indium monophosphide, substitutional palladium impurity at the indium site (Pd_In), overall spin moment 3 μB when the defect charge is 0, 2 μB when it is -1
functional: HSE06 hybrid DFT
remark: the spin is unsure; such values missed their lab check
E(q = 0, R_eq of q = -1) − E(q = 0, R_eq of q = 0): 0.17 eV
S_HR in charge state 0, from the geometry of charge state -1: 12
effective phonon energy ħΩ in charge state 0, along the 0/-1 configuration coordinate: 12 meV
E(q = -1, R_eq of q = 0) − E(q = -1, R_eq of q = -1): 0.17 eV
S_HR in charge state -1, from the geometry of charge state 0: 12
effective phonon energy ħΩ in charge state -1, along the 0/-1 configuration coordinate: 13 meV

indium gallium zinc oxide (P2/m, No. 10), complex formed by a substitutional hafnium impurity at the indium site and a gallium-site vacancy (Hf_In–V_Ga), cation-ordered model, 6-fold O-coordinated In site, mean neighbour distance 2.19 Å, spin moment 3 μB at charge +3 and 2 μB at charge +2
functional: HISS
remark: the same atoms are lower as another defect; the spin is unsure; an unsure charge correction; such values missed their lab check
E(q = +3, R_eq of q = +2) − E(q = +3, R_eq of q = +3): 1.20 eV
S_HR in charge state +3, from the geometry of charge state +2: 43
effective phonon energy ħΩ in charge state +3, along the +3/+2 configuration coordinate: 24 meV
E(q = +2, R_eq of q = +3) − E(q = +2, R_eq of q = +2): 1.46 eV
S_HR in charge state +2, from the geometry of charge state +3: 43
effective phonon energy ħΩ in charge state +2, along the +3/+2 configuration coordinate: 31 meV

zinc monoxide, substitutional iridium impurity at the zinc site (Ir_Zn), overall spin moment 1 μB when the defect charge is +2, 2 μB when it is +1
functional: HISS
remark: such values missed their lab check
E(q = +2, R_eq of q = +1) − E(q = +2, R_eq of q = +2): 1.14 eV
S_HR in charge state +2, from the geometry of charge state +1: 33
effective phonon energy ħΩ in charge state +2, along the +2/+1 configuration coordinate: 31 meV
E(q = +1, R_eq of q = +2) − E(q = +1, R_eq of q = +1): 1.20 eV
S_HR in charge state +1, from the geometry of charge state +2: 35
effective phonon energy ħΩ in charge state +1, along the +2/+1 configuration coordinate: 31 meV

gallium monoarsenide, substitutional antimony impurity at the gallium site (Sb_Ga), overall spin moment 0 μB when the defect charge is +2, 1 μB when it is +1
functional: DD-r2SCAN
remark: such values missed their lab check
E(q = +2, R_eq of q = +1) − E(q = +2, R_eq of q = +2): 0.18 eV
S_HR in charge state +2, from the geometry of charge state +1: 9.4
effective phonon energy ħΩ in charge state +2, along the +2/+1 configuration coordinate: 19 meV
E(q = +1, R_eq of q = +2) − E(q = +1, R_eq of q = +1): 0.18 eV
S_HR in charge state +1, from the geometry of charge state +2: 9.5
effective phonon energy ħΩ in charge state +1, along the +2/+1 configuration coordinate: 18 meV

monoclinic gallium sesquioxide, complex formed by an interstitial hydrogen atom and an oxygen self-interstitial (H_i–O_i), overall spin moment 1 μB when the defect charge is +2, 0 μB when it is +1
functional: HISS
remark: the pair isn't bound at some charges; such values missed their lab check
E(q = +2, R_eq of q = +1) − E(q = +2, R_eq of q = +2): 1.65 eV
S_HR in charge state +2, from the geometry of charge state +1: 46
effective phonon energy ħΩ in charge state +2, along the +2/+1 configuration coordinate: 32 meV
E(q = +1, R_eq of q = +2) − E(q = +1, R_eq of q = +1): 1.89 eV
S_HR in charge state +1, from the geometry of charge state +2: 42
effective phonon energy ħΩ in charge state +1, along the +2/+1 configuration coordinate: 41 meV

α-quartz silicon(IV) oxide, complex formed by a substitutional carbon impurity at the oxygen site and an interstitial lithium atom (C_O–Li_i), overall spin moment 0 μB when the defect charge is +3, 1 μB when it is +2
functional: HSE06 hybrid DFT
remark: the same atoms are lower as another defect; one charge is never the lowest (negative U); the pair isn't bound at some charges; an unsure charge correction; such values missed their lab check
E(q = +3, R_eq of q = +2) − E(q = +3, R_eq of q = +3): 1.45 eV
S_HR in charge state +3, from the geometry of charge state +2: 23
effective phonon energy ħΩ in charge state +3, along the +3/+2 configuration coordinate: 56 meV
E(q = +2, R_eq of q = +3) − E(q = +2, R_eq of q = +2): 1.50 eV
S_HR in charge state +2, from the geometry of charge state +3: 22
effective phonon energy ħΩ in charge state +2, along the +3/+2 configuration coordinate: 61 meV

elemental silicon, complex formed by substitutional nitrogen and an interstitial carbon atom (N_Si–C_i), overall spin moment 0 μB when the defect charge is +1, 1 μB when it is 0
functional: r2SCAN meta-GGA
remark: such values missed their lab check
E(q = +1, R_eq of q = 0) − E(q = +1, R_eq of q = +1): 0.21 eV
S_HR in charge state +1, from the geometry of charge state 0: 8.6
effective phonon energy ħΩ in charge state +1, along the +1/0 configuration coordinate: 24 meV
E(q = 0, R_eq of q = +1) − E(q = 0, R_eq of q = 0): 0.16 eV
S_HR in charge state 0, from the geometry of charge state +1: 5.3
effective phonon energy ħΩ in charge state 0, along the +1/0 configuration coordinate: 29 meV

rutile tin(IV) oxide (P42/mnm, No. 136), substitutional cobalt impurity at the tin site (Co_Sn), overall spin moment 2 μB when the defect charge is +1, 1 μB when it is 0
functional: HISS
remark: the spin is unsure; a lower electronic state was found; such values missed their lab check
E(q = +1, R_eq of q = 0) − E(q = +1, R_eq of q = +1): 1.19 eV
S_HR in charge state +1, from the geometry of charge state 0: 36
effective phonon energy ħΩ in charge state +1, along the +1/0 configuration coordinate: 28 meV
E(q = 0, R_eq of q = +1) − E(q = 0, R_eq of q = 0): 1.24 eV
S_HR in charge state 0, from the geometry of charge state +1: 35
effective phonon energy ħΩ in charge state 0, along the +1/0 configuration coordinate: 30 meV

germanium, complex formed by substitutional nitrogen and an interstitial oxygen atom (N_Ge–O_i), overall spin moment 0 μB when the defect charge is +1, 1 μB when it is 0
functional: DD-r2SCAN
remark: such values missed their lab check
E(q = +1, R_eq of q = 0) − E(q = +1, R_eq of q = +1): 0.34 eV
S_HR in charge state +1, from the geometry of charge state 0: 18
effective phonon energy ħΩ in charge state +1, along the +1/0 configuration coordinate: 19 meV
E(q = 0, R_eq of q = +1) − E(q = 0, R_eq of q = 0): 0.20 eV
S_HR in charge state 0, from the geometry of charge state +1: 18
effective phonon energy ħΩ in charge state 0, along the +1/0 configuration coordinate: 11 meV

CuAu-I ordered InGaAs2, substitutional rhenium impurity at the gallium site (Re_Ga), overall spin moment 1 μB when the defect charge is +1, 0 μB when it is 0
functional: HISS
remark: such values missed their lab check
E(q = +1, R_eq of q = 0) − E(q = +1, R_eq of q = +1): 0.08 eV
S_HR in charge state +1, from the geometry of charge state 0: 4.0
effective phonon energy ħΩ in charge state +1, along the +1/0 configuration coordinate: 19 meV
E(q = 0, R_eq of q = +1) − E(q = 0, R_eq of q = 0): 0.08 eV
S_HR in charge state 0, from the geometry of charge state +1: 3.9
effective phonon energy ħΩ in charge state 0, along the +1/0 configuration coordinate: 20 meV

C (Fd-3m), Y on C's site, net spin 1 μB at charge +2 and 0 μB at charge +1
functional: HSE06 hybrid DFT
remark: may be a broken-symmetry spin state; the spin is unsure; such values missed their lab check
E(q = +2, R_eq of q = +1) − E(q = +2, R_eq of q = +2): 0.29 eV
S_HR in charge state +2, from the geometry of charge state +1: 13
effective phonon energy ħΩ in charge state +2, along the +2/+1 configuration coordinate: 23 meV
E(q = +1, R_eq of q = +2) − E(q = +1, R_eq of q = +1): 0.28 eV
S_HR in charge state +1, from the geometry of charge state +2: 11
effective phonon energy ħΩ in charge state +1, along the +2/+1 configuration coordinate: 24 meV

rhombohedral perovskite lanthanum aluminium oxide, substitutional vanadium impurity at the aluminum site, overall spin moment 2 μB when the defect charge is 0, 3 μB when it is -1
functional: r2SCAN meta-GGA
remark: such values missed their lab check
E(q = 0, R_eq of q = -1) − E(q = 0, R_eq of q = 0): 0.87 eV
S_HR in charge state 0, from the geometry of charge state -1: 20
effective phonon energy ħΩ in charge state 0, along the 0/-1 configuration coordinate: 35 meV
E(q = -1, R_eq of q = 0) − E(q = -1, R_eq of q = -1): 0.83 eV
S_HR in charge state -1, from the geometry of charge state 0: 19
effective phonon energy ħΩ in charge state -1, along the 0/-1 configuration coordinate: 34 meV